DFT results

spinel CdCr₂S₄
functional: r²SCAN shifted to the HSE06 gap
direct absorption coefficient at 589 nm: 0.00 per μm
limiting efficiency of a 0.5-micrometre-thick solar cell based on the direct absorption spectrum: 12.9 %

monoclinic Cl1 Cs1 F2 Tl2 [P2₁/m, #11]
functional: r²SCAN+rVV10
theoretical E_gap: 3.61 eV

tetragonal Al1 Ru5 Sc4 [P4/mmm, #123]
functional: r2SCAN
C_abs/V of a small sphere in water (400–700 nm): 17 μm²/μm³
C_abs/V of a small sphere in water (700–1350 nm): 8.0 μm²/μm³

tetragonal Cd1 H5 K3 [I4/mcm, #140]
functional: r2SCAN
bandgap pressure coefficient αP: -3.4 meV/GPa
theoretical volumetric deformation potential of the energy gap: 0.06 eV
theoretical rate of change of the minimum vertical gap with the natural logarithm of volume: -0.17 eV
hydrostatic bulk modulus: 16.7 GPa

tetragonal Ag2 Cl7 Cs1 Rb2 [I4/mmm, #139]
functional: r²SCAN+rVV10
dNN(Ag–Cl): 2.54 Å
dNN(Rb–Cl): 3.23 Å
dNN(Cs–Cl): 3.56 Å

monoclinic C₅H₆N₃NaO₇ [P2₁/m, #11]
functional: r²SCAN+rVV10
density of states effective mass of holes: 11 m_e
effective density of states in the valence band at 300 K: 9.8e+20 cm^-3
ΔE(VB1–VB2): 0.00 eV

monoclinic Sb4 Sr3 Zn2 [C2/m, #12]
functional: r²SCAN+rVV10
shear modulus μ: 24.5 GPa
Young's modulus: 61.5 GPa
Poisson ratio: 0.26
D_calc: 5.49 g cm⁻³
hydrostatic bulk modulus: 41.4 GPa
A^U: 0.42

orthorhombic Ni4 Pt1 Zn1 [Cmmm, #65]
functional: r2SCAN
magnetization: 0.45 T
spin polarization at the Fermi level: -64 %

K7Ta(SO4)6 [R-3]
functional: r2SCAN
shear modulus μ: 14.8 GPa
Young's modulus: 37.6 GPa
Poisson ratio: 0.27
D_calc: 2.76 g cm⁻³
hydrostatic bulk modulus: 27.0 GPa
A^U: 0.98

rhombohedral Mn2 O12 P3 Sn1 [R3̄c, #167]
functional: r²SCAN+U
electronic density of states N(EF) with SO coupling: 0.16 per eV per atom

triclinic Ba2 Cu2 F12 Ga1 [P1̄, #2]
functional: r2SCAN
mean Ba Bader volume: 23.3 Å^3
mean Cu Bader volume: 7.6 Å^3
mean Ga Bader volume: 6.4 Å^3
mean F Bader volume: 12.9 Å^3

RbGdF4 [P4/mmm]
functional: r2SCAN
electron effective mass in the ab plane: 19 m_e